Relaxed structures from a DFT study of Ir(hfac)(CO)2 adsorbed on Ir(211) precovered with 7.7 NH per nm²

They can include metastable forms and reference structures, such as a clean host or a free molecule. Learned potentials proposed many of the starting structures, and made any amorphous part.

A slab (C7F6H15Ir121N14O4), relaxed in rev-vdW-DF2 with the first 60 atoms held:
167
Lattice="13.643 0 0 -2.7286 13.3674 0 0 0 27.5" pbc="T T F"
Ir 6.822 0 6
Ir -0.273 1.337 6
Ir 6.276 2.674 6
Ir -0.819 4.01 6
Ir 5.73 5.347 6
Ir -1.364 6.684 6
Ir 5.184 8.02 6
Ir -1.91 9.357 6
Ir 4.639 10.694 6
Ir -2.456 12.031 6
Ir 2.183 0.446 6.788
Ir 8.732 1.782 6.788
Ir 1.637 3.119 6.788
Ir 8.186 4.456 6.788
Ir 1.091 5.792 6.788
Ir 7.64 7.129 6.788
Ir 0.546 8.466 6.788
Ir 7.094 9.803 6.788
Ir 0 11.139 6.788
Ir 6.549 12.476 6.788
Ir 11.187 0.891 7.575
Ir 4.093 2.228 7.575
Ir 10.642 3.565 7.575
Ir 3.547 4.901 7.575
Ir 10.096 6.238 7.575
Ir 3.002 7.575 7.575
Ir 9.55 8.912 7.575
Ir 2.456 10.248 7.575
Ir 9.004 11.585 7.575
Ir 1.91 12.922 7.575
Ir 0 0 8.363
Ir 6.549 1.337 8.363
Ir -0.546 2.674 8.363
Ir 6.003 4.01 8.363
Ir -1.091 5.347 8.363
Ir 5.457 6.684 8.363
Ir -1.637 8.02 8.363
Ir 4.912 9.357 8.363
Ir -2.183 10.694 8.363
Ir 4.366 12.031 8.363
Ir 9.004 0.446 9.151
Ir 1.91 1.782 9.151
Ir 8.459 3.119 9.151
Ir 1.364 4.456 9.151
Ir 7.913 5.792 9.151
Ir 0.819 7.129 9.151
Ir 7.367 8.466 9.151
Ir 0.273 9.803 9.151
Ir 6.822 11.139 9.151
Ir -0.273 12.476 9.151
Ir 4.366 0.891 9.938
Ir 10.914 2.228 9.938
Ir 3.82 3.565 9.938
Ir 10.369 4.901 9.938
Ir 3.274 6.238 9.938
Ir 9.823 7.575 9.938
Ir 2.729 8.912 9.938
Ir 9.277 10.248 9.938
Ir 2.183 11.585 9.938
Ir 8.732 12.922 9.938
Ir 6.808 -0.001 10.728
Ir 13.352 1.333 10.706
Ir 6.254 2.665 10.711
Ir 12.807 4.009 10.705
Ir 5.716 5.344 10.707
Ir 12.259 6.685 10.719
Ir 5.17 8.018 10.704
Ir 11.708 9.348 10.702
Ir 4.617 10.7 10.7
Ir 11.172 12.032 10.706
Ir 1.072 5.784 11.448
Ir 6.537 12.479 11.45
Ir 2.168 0.443 11.457
Ir 8.721 1.781 11.471
Ir 1.622 3.107 11.508
Ir 8.157 4.46 11.487
Ir 7.623 7.126 11.454
Ir 0.531 8.456 11.466
Ir 7.072 9.798 11.489
Ir -0.036 11.137 11.492
Ir 11.16 0.886 12.319
Ir 4.082 2.237 12.336
Ir 10.636 3.569 12.287
Ir 3.549 4.909 12.307
Ir 10.094 6.227 12.304
Ir 2.984 7.556 12.281
Ir 9.532 8.912 12.292
Ir 2.458 10.245 12.261
Ir 8.993 11.584 12.298
Ir 1.912 12.933 12.292
Ir 13.071 2.656 13.053
Ir 5.993 4.013 13.065
Ir 12.516 5.319 13.141
Ir 11.927 8.027 13.138
Ir 4.893 9.353 13.053
Ir 11.432 10.684 13.051
Ir 10.858 13.353 13.146
Ir 6.473 1.342 13.16
Ir 5.408 6.676 13.152
Ir 4.324 11.995 13.164
Ir 1.923 1.817 13.849
Ir 8.451 3.164 13.815
Ir 1.361 4.439 13.81
Ir 7.357 8.5 13.815
Ir 0.304 9.856 13.844
Ir 6.815 11.108 13.804
Ir -0.3 12.439 13.836
Ir 9.014 0.438 13.916
Ir 7.921 5.75 13.853
Ir 0.827 7.119 13.903
Ir 2.77 8.979 14.596
Ir 2.145 11.479 14.62
Ir 4.325 0.919 14.743
Ir 11.001 2.18 14.705
Ir 3.841 3.493 14.732
Ir 10.354 4.95 14.704
Ir 3.293 6.303 14.699
Ir 9.817 7.602 14.718
Ir 9.288 10.192 14.705
Ir 8.76 12.966 14.721
N 1.105 0.226 14.786
N 7.627 1.65 14.789
N 0.004 5.495 14.81
N 6.589 6.913 14.788
N -0.561 8.319 14.771
N 5.48 12.171 14.825
H 0.72 0.1 15.729
H 7.211 1.61 15.732
H -0.416 5.475 15.749
H 6.232 6.821 15.745
H -0.945 8.171 15.713
H 5.118 12.11 15.783
N 11.107 3.667 15.901
N 4.069 4.998 15.878
N 9.602 11.682 15.896
N 2.336 12.877 15.863
N 10.774 6.423 15.989
N 3.302 7.809 15.987
N 11.225 0.891 16.185
N 9.449 8.883 16.156
H 12.017 1.059 16.828
H 3.919 7.942 16.799
C 2.029 2.285 16.924
H 11.407 3.733 16.88
H 4.153 5.043 16.905
H 10.326 6.333 16.915
H 10.142 9.031 16.907
H 9.532 11.661 16.92
H 2.436 12.865 16.884
Ir 3.855 2.178 17.064
O 0.878 2.362 17.068
O 5.994 2.202 17.273
F 8.87 2.796 17.686
F 8.113 0.755 17.905
C 6.604 2.547 18.345
C 3.715 0.872 18.438
C 8.044 2.007 18.414
O 4.036 4.027 18.519
O 3.459 0.002 19.157
C 6.17 3.358 19.392
C 4.962 4.076 19.377
F 8.527 1.963 19.676
F 4.648 6.353 19.969
H 6.845 3.507 20.23
C 4.701 5.103 20.5
F 3.519 4.862 21.102
F 5.659 5.107 21.454

A slab (C7F6H15Ir121N14O4), relaxed in rev-vdW-DF2 with the first 60 atoms held:
167
Lattice="13.643 0 0 -2.7286 13.3674 0 0 0 27.5" pbc="T T F"
Ir 6.822 0 6
Ir -0.273 1.337 6
Ir 6.276 2.674 6
Ir -0.819 4.01 6
Ir 5.73 5.347 6
Ir -1.364 6.684 6
Ir 5.184 8.02 6
Ir -1.91 9.357 6
Ir 4.639 10.694 6
Ir -2.456 12.031 6
Ir 2.183 0.446 6.788
Ir 8.732 1.782 6.788
Ir 1.637 3.119 6.788
Ir 8.186 4.456 6.788
Ir 1.091 5.792 6.788
Ir 7.64 7.129 6.788
Ir 0.546 8.466 6.788
Ir 7.094 9.803 6.788
Ir 0 11.139 6.788
Ir 6.549 12.476 6.788
Ir 11.187 0.891 7.575
Ir 4.093 2.228 7.575
Ir 10.642 3.565 7.575
Ir 3.547 4.901 7.575
Ir 10.096 6.238 7.575
Ir 3.002 7.575 7.575
Ir 9.55 8.912 7.575
Ir 2.456 10.248 7.575
Ir 9.004 11.585 7.575
Ir 1.91 12.922 7.575
Ir 0 0 8.363
Ir 6.549 1.337 8.363
Ir -0.546 2.674 8.363
Ir 6.003 4.01 8.363
Ir -1.091 5.347 8.363
Ir 5.457 6.684 8.363
Ir -1.637 8.02 8.363
Ir 4.912 9.357 8.363
Ir -2.183 10.694 8.363
Ir 4.366 12.031 8.363
Ir 9.004 0.446 9.151
Ir 1.91 1.782 9.151
Ir 8.459 3.119 9.151
Ir 1.364 4.456 9.151
Ir 7.913 5.792 9.151
Ir 0.819 7.129 9.151
Ir 7.367 8.466 9.151
Ir 0.273 9.803 9.151
Ir 6.822 11.139 9.151
Ir -0.273 12.476 9.151
Ir 4.366 0.891 9.938
Ir 10.914 2.228 9.938
Ir 3.82 3.565 9.938
Ir 10.369 4.901 9.938
Ir 3.274 6.238 9.938
Ir 9.823 7.575 9.938
Ir 2.729 8.912 9.938
Ir 9.277 10.248 9.938
Ir 2.183 11.585 9.938
Ir 8.732 12.922 9.938
Ir 6.804 -0.001 10.708
Ir 13.364 1.327 10.72
Ir 6.26 2.666 10.731
Ir 12.808 3.999 10.7
Ir 5.719 5.347 10.718
Ir 12.257 6.685 10.716
Ir 5.163 8.012 10.705
Ir 11.718 9.351 10.713
Ir 4.633 10.682 10.698
Ir 11.172 12.03 10.713
Ir 0.002 11.131 11.441
Ir 2.195 0.458 11.469
Ir 8.716 1.761 11.498
Ir 1.61 3.111 11.499
Ir 8.184 4.457 11.453
Ir 1.073 5.78 11.479
Ir 7.634 7.113 11.516
Ir 0.516 8.444 11.48
Ir 7.095 9.79 11.476
Ir 6.533 12.468 11.471
Ir 9.564 8.915 12.249
Ir 11.179 0.887 12.292
Ir 4.098 2.237 12.267
Ir 10.623 3.549 12.299
Ir 3.55 4.907 12.278
Ir 10.087 6.232 12.251
Ir 3.023 7.612 12.289
Ir 2.475 10.255 12.283
Ir 9.011 11.581 12.283
Ir 1.869 12.937 12.328
Ir 6.569 1.306 13.098
Ir 13.021 2.683 13.11
Ir 5.948 4.005 13.121
Ir 12.503 5.355 13.052
Ir 5.427 6.72 13.103
Ir 4.93 9.375 13.081
Ir 11.421 10.651 13.119
Ir 4.346 12.012 13.095
Ir 10.856 13.345 13.098
Ir -1.598 7.97 13.196
Ir 8.455 3.073 13.808
Ir 0.874 7.162 13.83
Ir 7.279 8.473 13.827
Ir 0.322 9.741 13.781
Ir 6.751 11.103 13.81
Ir 8.96 0.459 13.927
Ir 1.295 4.519 13.935
Ir 7.818 5.798 13.941
Ir -0.255 12.43 13.946
Ir 1.864 1.799 14.091
Ir 10.417 4.852 14.627
Ir 3.289 6.309 14.64
Ir 2.773 8.958 14.646
Ir 9.21 10.227 14.579
Ir 2.201 11.57 14.561
Ir 4.337 0.9 14.727
Ir 10.895 2.265 14.721
Ir 3.836 3.605 14.654
Ir 9.811 7.568 14.689
N 0.992 0.115 14.779
N 0.384 2.982 14.805
N 7.052 4.124 14.788
N -1.065 10.767 14.764
Ir 8.827 12.874 14.773
N 11.672 7.959 15.176
N 6.909 12.462 15.262
N 1.37 5.968 15.361
N 8.373 8.684 15.543
Ir 3.992 13.356 15.503
N 9.057 5.953 15.587
N 3.075 2.095 15.706
H -0.042 2.914 15.739
H 6.638 4.079 15.729
H -1.464 7.217 15.685
H -1.45 10.643 15.712
H -2.12 13.317 15.721
N 11.678 1.037 15.978
N 4.06 5.065 15.953
N 9.661 11.518 16.01
N 10.818 3.675 16.137
H 6.528 12.337 16.209
H 0.999 5.93 16.317
C 5.006 0.347 16.54
C 7.573 1.293 16.52
H 8.026 8.556 16.499
O 1.774 10.963 16.483
H 8.743 5.865 16.562
C 3.651 9.38 16.604
C 2.203 9.696 16.572
H 2.806 1.961 16.692
O 4.688 11.615 16.782
H 10.095 3.534 16.861
H 3.64 4.983 16.891
C 4.646 10.369 16.919
H 9.168 11.381 16.907
H 11.498 1.044 16.991
H 3.895 8.404 17.026
F 0.039 8.864 17.196
O 8.02 2.082 17.252
F 6.12 8.537 17.569
C 1.34 8.91 17.56
O 4.624 0.388 17.661
F 1.756 7.62 17.731
F 6.923 10.563 17.707
C 5.787 9.831 17.826
F 1.39 9.494 18.785
F 5.403 9.893 19.122

A slab (C7F6H15Ir121N14O4), relaxed in rev-vdW-DF2 with the first 60 atoms held:
167
Lattice="13.643 0 0 -2.7286 13.3674 0 0 0 27.5" pbc="T T F"
Ir 6.822 0 6
Ir -0.273 1.337 6
Ir 6.276 2.674 6
Ir -0.819 4.01 6
Ir 5.73 5.347 6
Ir -1.364 6.684 6
Ir 5.184 8.02 6
Ir -1.91 9.357 6
Ir 4.639 10.694 6
Ir -2.456 12.031 6
Ir 2.183 0.446 6.788
Ir 8.732 1.782 6.788
Ir 1.637 3.119 6.788
Ir 8.186 4.456 6.788
Ir 1.091 5.792 6.788
Ir 7.64 7.129 6.788
Ir 0.546 8.466 6.788
Ir 7.094 9.803 6.788
Ir 0 11.139 6.788
Ir 6.549 12.476 6.788
Ir 11.187 0.891 7.575
Ir 4.093 2.228 7.575
Ir 10.642 3.565 7.575
Ir 3.547 4.901 7.575
Ir 10.096 6.238 7.575
Ir 3.002 7.575 7.575
Ir 9.55 8.912 7.575
Ir 2.456 10.248 7.575
Ir 9.004 11.585 7.575
Ir 1.91 12.922 7.575
Ir 0 0 8.363
Ir 6.549 1.337 8.363
Ir -0.546 2.674 8.363
Ir 6.003 4.01 8.363
Ir -1.091 5.347 8.363
Ir 5.457 6.684 8.363
Ir -1.637 8.02 8.363
Ir 4.912 9.357 8.363
Ir -2.183 10.694 8.363
Ir 4.366 12.031 8.363
Ir 9.004 0.446 9.151
Ir 1.91 1.782 9.151
Ir 8.459 3.119 9.151
Ir 1.364 4.456 9.151
Ir 7.913 5.792 9.151
Ir 0.819 7.129 9.151
Ir 7.367 8.466 9.151
Ir 0.273 9.803 9.151
Ir 6.822 11.139 9.151
Ir -0.273 12.476 9.151
Ir 4.366 0.891 9.938
Ir 10.914 2.228 9.938
Ir 3.82 3.565 9.938
Ir 10.369 4.901 9.938
Ir 3.274 6.238 9.938
Ir 9.823 7.575 9.938
Ir 2.729 8.912 9.938
Ir 9.277 10.248 9.938
Ir 2.183 11.585 9.938
Ir 8.732 12.922 9.938
Ir 6.82 0.005 10.719
Ir 13.354 1.331 10.706
Ir 6.253 2.666 10.707
Ir 12.806 4.009 10.716
Ir 5.713 5.345 10.699
Ir 12.26 6.685 10.726
Ir 5.181 8.018 10.7
Ir 11.715 9.354 10.691
Ir 4.637 10.701 10.695
Ir 11.173 12.026 10.722
Ir 2.17 0.438 11.446
Ir 1.083 5.788 11.433
Ir 6.55 12.477 11.442
Ir 8.725 1.779 11.462
Ir 1.616 3.097 11.527
Ir 8.17 4.459 11.472
Ir 7.625 7.126 11.463
Ir 0.523 8.473 11.512
Ir 7.081 9.77 11.529
Ir -0.023 11.13 11.504
Ir 11.159 0.892 12.322
Ir 4.09 2.216 12.296
Ir 10.637 3.571 12.297
Ir 3.549 4.903 12.294
Ir 10.102 6.239 12.309
Ir 2.996 7.588 12.287
Ir 9.538 8.91 12.256
Ir 2.477 10.253 12.26
Ir 8.998 11.573 12.294
Ir 1.916 12.92 12.294
Ir 13.062 2.662 13.055
Ir 5.992 4.005 13.059
Ir 5.399 6.672 13.115
Ir 4.882 9.356 13.066
Ir 11.406 10.69 13.146
Ir 10.854 13.344 13.123
Ir 6.486 1.361 13.171
Ir 12.52 5.342 13.163
Ir 11.948 7.999 13.168
Ir 4.301 12.018 13.154
Ir 8.457 3.172 13.813
Ir 1.362 4.461 13.831
Ir 7.912 5.719 13.828
Ir 0.81 7.08 13.792
Ir 6.763 11.156 13.782
Ir -0.289 12.514 13.776
Ir 9.021 0.46 13.925
Ir 0.373 9.82 13.934
Ir 1.856 1.823 13.965
Ir 7.273 8.515 13.974
N -1.478 9.454 14.542
Ir 3.807 3.574 14.607
Ir 9.186 10.241 14.633
Ir 4.318 0.942 14.703
Ir 11.019 2.179 14.726
Ir 10.362 4.91 14.726
Ir 3.345 6.186 14.691
Ir 9.729 7.569 14.672
Ir 2.741 8.896 14.673
Ir 2.173 11.57 14.659
Ir 8.765 12.97 14.736
N 1.049 0.171 14.778
N 7.638 1.667 14.809
N 0.007 5.553 14.832
N 6.527 6.812 14.763
N 5.438 12.214 14.819
H -1.805 9.399 15.513
H 0.73 0.041 15.746
H 6.172 6.696 15.72
N 8.414 8.719 15.674
N 1.424 10.023 15.695
H 7.274 1.6 15.768
H -0.341 5.445 15.792
H 5.048 12.156 15.767
N 11.117 3.643 15.945
C 4.415 4.912 15.939
N 9.534 11.641 15.933
N 10.376 6.368 16.037
N 3.395 7.631 15.951
N 2.226 13.014 15.961
N 11.203 0.878 16.21
Ir 2.691 2.177 16.448
H 8.07 8.653 16.64
H 1.07 9.939 16.655
H 11.999 1.03 16.855
O 5.074 5.118 16.91
H 9.38 11.618 16.948
H 11.297 3.682 16.954
H 10.04 6.277 17.005
H 3.555 7.641 16.965
H 2.033 12.927 16.966
C 1.399 3.3 17.136
O 1.848 0.395 17.446
O 0.559 4.031 17.492
F -0.878 10.956 17.699
O 4.114 2.248 18.037
C -0.312 13.16 18.401
C -1.003 11.824 18.745
C 4.302 1.332 18.884
F 6.673 1.315 18.9
F -2.326 12.006 18.955
C 3.56 0.16 19.122
C 5.596 1.55 19.699
F -0.491 11.215 19.835
H 1.166 12.869 19.919
F 5.684 2.811 20.152
F 5.696 0.716 20.762

A slab (C7F6H15Ir121N14O4), relaxed in rev-vdW-DF2 with the first 60 atoms held:
167
Lattice="13.643 0 0 -2.7286 13.3674 0 0 0 27.5" pbc="T T F"
Ir 6.822 0 6
Ir -0.273 1.337 6
Ir 6.276 2.674 6
Ir -0.819 4.01 6
Ir 5.73 5.347 6
Ir -1.364 6.684 6
Ir 5.184 8.02 6
Ir -1.91 9.357 6
Ir 4.639 10.694 6
Ir -2.456 12.031 6
Ir 2.183 0.446 6.788
Ir 8.732 1.782 6.788
Ir 1.637 3.119 6.788
Ir 8.186 4.456 6.788
Ir 1.091 5.792 6.788
Ir 7.64 7.129 6.788
Ir 0.546 8.466 6.788
Ir 7.094 9.803 6.788
Ir 0 11.139 6.788
Ir 6.549 12.476 6.788
Ir 11.187 0.891 7.575
Ir 4.093 2.228 7.575
Ir 10.642 3.565 7.575
Ir 3.547 4.901 7.575
Ir 10.096 6.238 7.575
Ir 3.002 7.575 7.575
Ir 9.55 8.912 7.575
Ir 2.456 10.248 7.575
Ir 9.004 11.585 7.575
Ir 1.91 12.922 7.575
Ir 0 0 8.363
Ir 6.549 1.337 8.363
Ir -0.546 2.674 8.363
Ir 6.003 4.01 8.363
Ir -1.091 5.347 8.363
Ir 5.457 6.684 8.363
Ir -1.637 8.02 8.363
Ir 4.912 9.357 8.363
Ir -2.183 10.694 8.363
Ir 4.366 12.031 8.363
Ir 9.004 0.446 9.151
Ir 1.91 1.782 9.151
Ir 8.459 3.119 9.151
Ir 1.364 4.456 9.151
Ir 7.913 5.792 9.151
Ir 0.819 7.129 9.151
Ir 7.367 8.466 9.151
Ir 0.273 9.803 9.151
Ir 6.822 11.139 9.151
Ir -0.273 12.476 9.151
Ir 4.366 0.891 9.938
Ir 10.914 2.228 9.938
Ir 3.82 3.565 9.938
Ir 10.369 4.901 9.938
Ir 3.274 6.238 9.938
Ir 9.823 7.575 9.938
Ir 2.729 8.912 9.938
Ir 9.277 10.248 9.938
Ir 2.183 11.585 9.938
Ir 8.732 12.922 9.938
Ir 13.356 1.335 10.709
Ir 6.271 2.668 10.7
Ir 12.815 4.008 10.698
Ir 5.71 5.342 10.706
Ir 12.259 6.676 10.704
Ir 5.173 8.02 10.695
Ir 11.714 9.356 10.698
Ir 4.625 10.688 10.71
Ir 11.171 12.034 10.717
Ir 4.071 13.361 10.703
Ir 2.183 0.449 11.435
Ir 1.092 5.794 11.449
Ir 6.545 12.475 11.447
Ir 8.709 1.806 11.529
Ir 1.606 3.149 11.517
Ir 8.17 4.449 11.456
Ir 7.633 7.123 11.468
Ir 0.525 8.473 11.516
Ir 7.071 9.828 11.506
Ir -0.012 11.142 11.462
Ir 11.176 0.892 12.29
Ir 4.082 2.229 12.281
Ir 10.661 3.569 12.26
Ir 3.568 4.906 12.277
Ir 10.081 6.237 12.299
Ir 3.009 7.566 12.305
Ir 9.543 8.906 12.294
Ir 2.479 10.212 12.303
Ir 9.012 11.584 12.262
Ir 1.865 12.924 12.318
Ir 6.532 1.34 13.048
Ir 11.985 8.014 13.044
Ir 13.066 2.672 13.083
Ir 5.95 4.005 13.136
Ir 12.488 5.332 13.128
Ir 5.445 6.707 13.111
Ir 4.936 9.321 13.077
Ir 11.371 10.672 13.116
Ir 4.31 11.997 13.113
Ir 10.831 13.364 13.177
Ir 8.94 0.42 13.806
Ir 1.877 1.756 13.761
Ir 7.891 5.842 13.835
Ir 0.811 7.138 13.799
Ir 7.339 8.396 13.774
Ir 0.231 9.735 13.888
Ir 8.451 3.044 13.974
Ir 1.286 4.375 13.958
Ir 6.764 11.064 13.962
Ir -0.296 12.52 13.992
Ir 3.778 3.49 14.634
Ir 3.3 6.206 14.59
Ir 9.195 10.217 14.636
Ir 2.164 11.639 14.605
Ir 4.611 0.859 14.749
Ir 10.953 2.197 14.65
Ir 10.345 4.874 14.655
Ir 9.951 7.577 14.721
Ir 8.688 12.882 14.693
N 1.022 0.323 14.84
N 7.056 4.275 14.778
N -0.071 5.632 14.783
Ir 2.878 8.899 14.782
N -1.165 10.858 14.765
N 5.354 12.266 14.787
N 1.399 10.053 15.526
N 2.48 4.666 15.577
N 9.617 3.296 15.654
H 6.672 4.167 15.725
H -0.487 5.596 15.723
H -1.561 10.708 15.702
N 7.883 11.314 15.661
H 4.922 12.18 15.72
H 0.598 0.301 15.776
N 11.498 0.932 16.029
N 4.49 2.33 15.995
N 10.572 6.247 15.994
N 10.015 9.076 15.966
N 2.51 12.892 16.104
C 4.034 9.212 16.311
H 1.06 10.025 16.495
H 9.3 3.221 16.628
H 2.178 4.654 16.559
H 7.508 11.198 16.611
O 4.781 9.978 16.835
H 1.909 12.811 16.942
H 11.041 0.878 16.951
H 4.306 2.284 17.004
H 10.371 6.218 17
H 9.806 9.019 16.97
Ir 3.429 7.372 17.069
C 1.638 7.674 17.211
O 5.471 7.121 17.29
O 0.504 7.803 17.436
F 8.011 7.501 17.599
F 8.241 5.33 17.815
C 6.034 6.228 18.004
O 3.158 5.658 18.249
C 7.534 6.426 18.234
C 5.461 5.133 18.667
F 2.766 2.971 18.776
C 4.089 4.941 18.761
H 6.12 4.459 19.209
C 3.539 3.766 19.573
F 7.809 6.57 19.559
F 4.513 2.984 20.091
F 2.76 4.191 20.589

A slab (C7F6H15Ir121N14O4), relaxed in rev-vdW-DF2 with the first 60 atoms held:
167
Lattice="13.643 0 0 -2.7286 13.3674 0 0 0 27.5" pbc="T T F"
Ir 6.822 0 6
Ir -0.273 1.337 6
Ir 6.276 2.674 6
Ir -0.819 4.01 6
Ir 5.73 5.347 6
Ir -1.364 6.684 6
Ir 5.184 8.02 6
Ir -1.91 9.357 6
Ir 4.639 10.694 6
Ir -2.456 12.031 6
Ir 2.183 0.446 6.788
Ir 8.732 1.782 6.788
Ir 1.637 3.119 6.788
Ir 8.186 4.456 6.788
Ir 1.091 5.792 6.788
Ir 7.64 7.129 6.788
Ir 0.546 8.466 6.788
Ir 7.094 9.803 6.788
Ir 0 11.139 6.788
Ir 6.549 12.476 6.788
Ir 11.187 0.891 7.575
Ir 4.093 2.228 7.575
Ir 10.642 3.565 7.575
Ir 3.547 4.901 7.575
Ir 10.096 6.238 7.575
Ir 3.002 7.575 7.575
Ir 9.55 8.912 7.575
Ir 2.456 10.248 7.575
Ir 9.004 11.585 7.575
Ir 1.91 12.922 7.575
Ir 0 0 8.363
Ir 6.549 1.337 8.363
Ir -0.546 2.674 8.363
Ir 6.003 4.01 8.363
Ir -1.091 5.347 8.363
Ir 5.457 6.684 8.363
Ir -1.637 8.02 8.363
Ir 4.912 9.357 8.363
Ir -2.183 10.694 8.363
Ir 4.366 12.031 8.363
Ir 9.004 0.446 9.151
Ir 1.91 1.782 9.151
Ir 8.459 3.119 9.151
Ir 1.364 4.456 9.151
Ir 7.913 5.792 9.151
Ir 0.819 7.129 9.151
Ir 7.367 8.466 9.151
Ir 0.273 9.803 9.151
Ir 6.822 11.139 9.151
Ir -0.273 12.476 9.151
Ir 4.366 0.891 9.938
Ir 10.914 2.228 9.938
Ir 3.82 3.565 9.938
Ir 10.369 4.901 9.938
Ir 3.274 6.238 9.938
Ir 9.823 7.575 9.938
Ir 2.729 8.912 9.938
Ir 9.277 10.248 9.938
Ir 2.183 11.585 9.938
Ir 8.732 12.922 9.938
Ir 6.807 -0.001 10.686
Ir 13.347 1.342 10.709
Ir 6.258 2.67 10.712
Ir 12.813 4.007 10.723
Ir 5.713 5.344 10.711
Ir 12.266 6.675 10.707
Ir 5.172 8.013 10.708
Ir 11.714 9.36 10.704
Ir 4.609 10.689 10.716
Ir 11.176 12.026 10.714
Ir 8.176 4.456 11.433
Ir 7.071 9.801 11.449
Ir -0.001 11.132 11.443
Ir 2.159 0.434 11.489
Ir 8.705 1.782 11.508
Ir 1.63 3.122 11.456
Ir 1.081 5.787 11.465
Ir 7.616 7.153 11.54
Ir 0.516 8.463 11.481
Ir 6.524 12.475 11.491
Ir 11.198 0.907 12.275
Ir 4.088 2.233 12.269
Ir 10.631 3.56 12.314
Ir 3.515 4.895 12.342
Ir 10.104 6.235 12.309
Ir 2.991 7.569 12.302
Ir 9.569 8.919 12.264
Ir 2.448 10.223 12.297
Ir 8.999 11.588 12.289
Ir 1.905 12.919 12.265
Ir 13.609 0.002 13.072
Ir 6.538 1.292 13.082
Ir 12.505 5.351 13.148
Ir 5.441 6.68 13.063
Ir 11.99 8.038 13.067
Ir 4.849 9.336 13.14
Ir 4.343 12.071 13.086
Ir 13.035 2.641 13.198
Ir 5.953 3.981 13.157
Ir 11.4 10.702 13.18
Ir 8.935 0.405 13.836
Ir 1.9 1.763 13.803
Ir 8.409 3.127 13.807
Ir 7.873 5.758 13.809
Ir 0.811 7.16 13.799
Ir 0.257 9.777 13.825
Ir 6.758 11.125 13.795
Ir -0.228 12.509 13.832
Ir 1.374 4.453 13.995
Ir 7.355 8.39 13.98
Ir 4.359 0.817 14.605
Ir 10.819 2.232 14.649
Ir 9.839 7.585 14.618
Ir 2.23 11.684 14.617
Ir 8.729 12.91 14.649
Ir 3.85 3.558 14.717
Ir 10.395 4.825 14.724
Ir 3.432 6.168 14.742
Ir 2.661 8.905 14.712
Ir 9.274 10.26 14.691
N 0.555 2.8 14.838
N 7.061 4.239 14.834
N -0.022 5.67 14.816
N 5.942 9.591 14.795
N -1.051 10.95 14.804
N 10.027 0.631 15.541
H 6.586 4.255 15.748
N 8.522 8.671 15.66
H 5.573 9.52 15.749
H 0.185 2.671 15.795
H -0.426 5.603 15.761
H -1.409 10.913 15.765
N 4.4 2.131 15.945
N 10.571 6.349 15.88
N 2.733 10.447 15.939
N 3.343 7.627 15.977
N 9.191 11.649 16.043
N 4.253 4.955 16.092
N 10.446 3.455 16.278
H 9.76 0.634 16.539
H 9.465 3.27 16.535
H 8.216 8.572 16.636
H 4.758 2.206 16.903
H 3.679 4.864 16.948
H 10.639 6.366 16.903
H 3.686 7.713 16.94
H 3.05 10.504 16.914
H 8.711 11.554 16.948
F -1.463 13.341 16.92
O 12.818 2.118 17.384
F 1.764 1.902 17.821
C 1.035 0.775 17.986
Ir 11.539 3.659 18.03
C 13.175 1.107 18.1
O 10.196 1.04 18.366
C 10.4 4.926 18.671
C 10.983 0.283 18.95
C 12.408 0.273 18.893
F 7.472 11.396 18.932
F 1.51 0.139 19.083
O 9.653 5.686 19.137
C 12.612 3.865 19.548
H 10.202 12.872 19.457
C 7.613 12.486 19.762
F 6.394 12.803 20.214
O -0.36 4.023 20.475
F 8.363 12.084 20.813
